Simulation summary

[PW91] RuCoSi2 [P4/mmm], at 12 GPa: volume = 11.3 Å³/atom
[PET-OMAD-S (machine-learned potential)] Li2ClF [P4/mmm, No. 123], +1.5% uniaxial strain along [100]: energy relative to the unstrained cell = 0.649 meV/atom, uniaxial stress, positive in tension = 1.100 GPa
[PBEsol] MgGaAlSe4 [I-4, No. 82], at 4 GPa: calculated band gap = 2.22 eV
[r²SCAN] TiSSe [P3m1, No. 156]: density of states within about 0.2 eV of the Fermi level = 0.182 states/eV per atom, mean Fermi velocity = 3.588 10⁵ m/s